Pt5Ni (P4/mmm) (spins alternating (110) planes) was studied in HISS (remark: doubtful), where its net magnetization equals 0.00 μ_B/atom. Fe3Ta2Hf (#123) was studied in PBEsol+SOC, where its net magnetization equals 0.32 μ_B/atom. CuAu-I-type MnPt (+2% biaxial strain in the (100) plane) was studied in PBEsol, where its net magnetization equals 0.00 μ_B/atom. Within PBEsol, alpha-TeVO4 (+1% biaxial strain in the (100) plane) is found to have a net magnetization of 0.17 μ_B/atom. Within LDA, In2Au3Co (#8) is found to have a net magnetization of 0.22 μ_B/atom. Within r2SCAN, VNbIr2O8 (#47) (remark: doubtful: the cell isn't fully relaxed) is found to have a net magnetization of 0.04 μ_B/atom. Within LDA+SOC, Mn3PtPdNi7 (Pmmm) is found to have a net magnetization of 1.07 μ_B/atom. Ni5PdFe2 (#47) was studied in LDA, where its net magnetization equals 1.15 μ_B/atom.